{"compound": "FePt3Cu", "space_group": "C2/c", "method": "r2SCAN + SOC", "MAE density [MJ/m³]": 0.36, "anisotropy field [T]": 1.3}
{"compound": "Pt2 Ti1 V1", "space_group": "P4/mmm, no. 123", "method": "r2SCAN + SOC", "MAE density [MJ/m³]": 0.47, "magnetocrystalline anisotropy energy [meV per magnetic atom]": 0.17}
{"compound": "Fe1 Sc1 Si1", "space_group": "I4/mmm, no. 139", "method": "r2SCAN + SOC", "MAE density [MJ/m³]": -0.60, "magnetocrystalline anisotropy energy [meV per magnetic atom]": -0.18}
{"compound": "Li2 Mn1 S6 V2", "space_group": "C2/m, no. 12", "method": "r2SCAN + SOC", "MAE density [MJ/m³]": 0.041, "magnetocrystalline anisotropy energy [meV per magnetic atom]": 0.016, "anisotropy field [T]": 0.24, "hardness parameter κ": 0.53, "theoretical (BH)_max [kJ/m³]": 37}
{"compound": "Co1 Fe4 Rh1 Si2", "space_group": "P-4m2, no. 115", "method": "r2SCAN + SOC", "MAE density [MJ/m³]": -0.14, "magnetocrystalline anisotropy energy [meV per magnetic atom]": -0.016}
{"compound": "Na4AgVCl8", "space_group": "Cmmm", "method": "r2SCAN + SOC", "MAE density [MJ/m³]": 0.0072, "magnetocrystalline anisotropy energy [meV per magnetic atom]": 0.015}
{"compound": "B2 Fe1 Y1", "space_group": "Pnma, no. 62", "method": "r2SCAN + SOC", "MAE density [MJ/m³]": 0.069, "magnetocrystalline anisotropy energy [meV per magnetic atom]": 0.020}
{"compound": "Co3 Ga3 V2", "space_group": "Immm, no. 71", "method": "r2SCAN + SOC", "MAE density [MJ/m³]": 0.13, "magnetocrystalline anisotropy energy [meV per magnetic atom]": 0.026}
{"compound": "Cr2 Ir3 Mg1", "space_group": "P4/mmm, no. 123", "method": "r2SCAN + SOC", "MAE density [MJ/m³]": -5.13, "magnetocrystalline anisotropy energy [meV per magnetic atom]": -1.4}
{"compound": "Rh1 Si1 V1", "space_group": "Pnma, no. 62", "method": "r2SCAN + SOC", "MAE density [MJ/m³]": 0.67, "magnetocrystalline anisotropy energy [meV per magnetic atom]": 0.17}
{"compound": "Fe4 Ge1 Ni15", "space_group": "P4/mmm, no. 123", "method": "r2SCAN + SOC", "MAE density [MJ/m³]": -0.052, "magnetocrystalline anisotropy energy [meV per magnetic atom]": -0.0039}
{"compound": "Ir1 Ni2 Pd1", "space_group": "P4/mmm, no. 123", "method": "r2SCAN + SOC", "MAE density [MJ/m³]": -1.41, "magnetocrystalline anisotropy energy [meV per magnetic atom]": -0.22}
{"compound": "FeAlSi", "space_group": "I4mm", "method": "r2SCAN + SOC", "MAE density [MJ/m³]": 0.23, "magnetocrystalline anisotropy energy [meV per magnetic atom]": 0.053}
{"compound": "NaMn(SCN)3·3H2O", "space_group": "P-3, no. 147", "method": "r2SCAN + SOC", "MAE density [MJ/m³]": 0.0057, "magnetocrystalline anisotropy energy [meV per magnetic atom]": 0.0094}
{"compound": "Mn2 Pd3 Pt1", "space_group": "Cmmm, no. 65", "method": "r2SCAN + SOC", "MAE density [MJ/m³]": 0.79, "magnetocrystalline anisotropy energy [meV per magnetic atom]": 0.22}
{"compound": "Mn1 O3 Zr1", "space_group": "R-3, no. 148", "method": "r2SCAN + SOC", "MAE density [MJ/m³]": 0.013, "magnetocrystalline anisotropy energy [meV per magnetic atom]": 0.0049}